First-principles data

Formula; Case; Theory; Remark; E_B(Zr 3d5/2) − E_B(substrate Zr 3d5/2) [eV]; Zr 3d5/2 core-level shift excluding final-state screening, relative to the same line of the substrate [eV]; Final-state relaxation term in BE(Zr 3d5/2) − BE(substrate Zr 3d5/2) [eV]
pristine (-111) facet of m-ZrO2; "surface Zr atom (bonded to 6 O, and to O of the adsorbate; 1.3 Å below the adsorbate-free surface's top heavy atom; one of 3 alike) beside intact adsorbed Si(OEt)4, coverage = 0.75/nm2"; r2SCAN ΔSCF on r2SCAN+rVV10 geometries; "its lab check passed, but had no case like this; less sure for a transition metal in a compound"; 0.17; 0.09; 0.08